Computed values

| crystal | space group | functional | E_f [eV atom⁻¹] |
|---|---|---|---|
| ordered Hf0.5Ti0.5Ta0.5Nb0.5B4 | Pmmm | SevenNet-0 (machine-learned potential) | -0.92 |